Calculated properties

1. MgZrBi (P4/nmm): r2SCAN meta-GGA resistivity ρ at 300 K 18.0 μΩ-cm
2. MnIr₅ intermetallic (No. 65): DFT (PBEsol) resistivity ρ at 300 K 11.0 μΩ-cm
3. hexagonal Mg₂Ni: r2SCAN meta-GGA resistivity ρ at 300 K 19.0 μΩ-cm
4. lanthanum platinum boride (LaPt₂B) (No. 180): PBEsol + spin-orbit coupling resistivity ρ at 300 K 61.0 μΩ-cm